First-principles data

At the r²SCAN+rVV10 level, Y4Ni2InSi4 (space group C2/m) shows a density of 5.59 g/cm³, an energy above competing phases of -1 meV/atom, a cohesive energy of 5.33 eV/atom and a states at Fermi level of 0.30 per eV per atom. According to r²SCAN+DMFT at 600 K with a fixed double counting, MnFe2Ga3 (space group Cmmm) has a resistivity's change with a tenth of the assumed scattering rate of 5 %, a paramagnet's power factor at 600 K by DMFT of 0.0 μW/(cm K²) and an electrons' thermal conductivity at 600 K by DMFT of 8.9 W/(m K).